Computed values

| Compound | Space group | System | Method | Remark | Result |
|---|---|---|---|---|---|
| 4H-silicon carbide | P63mc, No. 186 | aluminum-hydrogen pair (Al_Si–H_i), 4H polytype, charge 0, Cs symmetry, local vibrational mode: the 2nd highest of 4, a bend or wag of H across its bond to C | r2SCAN meta-GGA | - | harmonic vibrational frequency 1321 cm-1; harmonic frequency with the defect's H replaced by D 1003 cm-1; wavenumber ν̃ in the harmonic approximation (C-13 rather than C-12 at a site 1.10 Å away from the defect's H) 1316 cm-1 |
| bare Si(001)-2×1 | - | band of the umbrella of SiH3 bonded to Ge (one mode per cell) at the reacting site after the step SiH4(g) → SiH3* + H* (at neighbouring atoms of two dimers in one row (bare Ge and bare Ge)), 2.4 nm² cell | r²SCAN+rVV10 | the product may have lower forms | harmonic frequency 850 cm-1; harmonic frequency of the deuterated isotopologue (D replacing H) 629 cm-1 |
| (0001) face of beta-Si3N4 carrying 6.0 NH2 sites and 6.0 NH sites per nm² | - | band of the bend of CH bonded to two C and Hf (mixed with the C-C stretch of CH bonded to two C and Hf; the 3rd highest in wavenumber of 5 such; 6 modes per cell) at the reacting site after the step N-H* + Hf(MeCp)2Me(OMe) → N-Hf(MeCp)2(OMe)* + CH4, 1.5 nm² cell | DFT (PBEsol) | such values missed their lab check in r2SCAN+rVV10; the product may have lower forms | harmonic band position averaged over modes with intensities as weights 1046 cm-1 |
| alpha-quartz silica | - | germanium-hydrogen pair (Ge_Si–H_i), charge +1, C1 symmetry, local vibrational mode: the 2nd highest of 2, a bend or wag of H across its bond to O | r2SCAN meta-GGA | less sure, as it changed much in a smaller cell; may lie within the host's longitudinal optical band | harmonic vibrational frequency 1283 cm-1; harmonic frequency ω with an O atom 0.99 Å away from the defect's H labeled as ¹⁸O instead of ¹⁶O 1277 cm-1 |
| Ge(100)-(2×1)-H phase with all dimers doubly occupied as H–Ge–Ge–H | - | gain peak (mostly the umbrella of CH3 bonded to Si) in the infrared difference spectrum (after less before, reacting groups only, field normal to the surface, 20 cm-1 line width) of the step Ge-H* + SiMe3(NMe2) → Ge-SiMe3* + HNMe2, 1.3 nm² cell | r²SCAN+rVV10 | the product may have lower forms | harmonic frequency 1258 cm-1 |
| hydroxyl-terminated monoclinic HfO2(-111) with 2.3 terminal and 2.3 bridged OH per nm² | - | band of the Hf-Cl stretch of Cl bonded to Hf (mixed with the skeletal bend at Hf bonded to three Cl and three O; skeletal bend at Hf bonded to Cl and six O; one mode per cell) at the reacting site before the step O-HfCl3* + H2O → O-HfCl2(OH)* + HCl (earlier: HfCl4 binds at O-H and loses Cl as HCl), 1.3 nm² cell | rev-vdW-DF2 | such values missed their lab check in r2SCAN+rVV10; less sure, as it couples to atoms that were held | harmonic frequency 349 cm-1 |
| gaseous MoCl3⁻ | - | quintet, anion of: molybdenum trichloride | ωB97X-D3(BJ) | - | harmonic vibrational frequency of mode 2 of 6 (ascending order) 84 cm-1; harmonic vibrational frequency of mode 3 of 6 (ascending order) 87 cm-1; harmonic vibrational frequency of mode 4 of 6 (ascending order) 292 cm-1; harmonic vibrational frequency of mode 5 of 6 (ascending order) 328 cm-1; harmonic vibrational frequency of mode 6 of 6 (ascending order) 353 cm-1 |
| zinc blende Si0.5Ge0.5 | - | gallium-hydrogen pair (Ga_Si–H_i), an ordered alloy, charge 0, Cs symmetry, further mode above the host's phonon bands: the only one, largest on a Si with 4 Ge as neighbours | r2SCAN meta-GGA | - | harmonic vibrational frequency 431 cm-1 |
| gaseous PHF⁻ | - | singlet, anion of: fluorohydridophosphorus | ωB97X-D3(BJ) | - | harmonic vibrational frequency of mode 1 of 3 (ascending order) 645 cm-1; harmonic vibrational frequency of mode 2 of 3 (ascending order) 914 cm-1; harmonic vibrational frequency of mode 3 of 3 (ascending order) 2287 cm-1 |
| hydroxylated (0001) surface of α-Al2O3 at a bridging OH coverage of 15.3 nm⁻² | - | band of the O-C stretch of CH3 bonded to O (mixed with the bend of OH bonded to two Al and Hf; one mode per cell) at the reacting site after the step O-H* + Hf(MeCp)2Me(OMe) → O-Hf(MeCp)2(OMe)* + CH4, 1.4 nm² cell | rev-vdW-DF2 | such values missed their lab check in r2SCAN+rVV10; the product may have lower forms | harmonic frequency 1100 cm-1 |
| gaseous PO2H⁻ | - | doublet, anion of: hydridodioxophosphorus | ωB97X-D3(BJ) | - | harmonic vibrational frequency of mode 1 of 6 (ascending order) 438 cm-1; harmonic vibrational frequency of mode 2 of 6 (ascending order) 794 cm-1; harmonic vibrational frequency of mode 3 of 6 (ascending order) 941 cm-1; harmonic vibrational frequency of mode 4 of 6 (ascending order) 1050 cm-1; harmonic vibrational frequency of mode 5 of 6 (ascending order) 1236 cm-1; harmonic vibrational frequency of mode 6 of 6 (ascending order) 2068 cm-1 |